trigonal K2ThI6 [No. 162] by HSE06+D3(BJ) → calculated bandgap energy 4.13 eV
orthorhombic Cu3Ni [No. 25], in the Cu3Al lattice by HSE06 → calculated bandgap energy 0.00 eV; vs experiment: unstrained Cu0.75Ni0.25 (alloy, Fm-3m): band gap = 0 eV (metallic, no gap)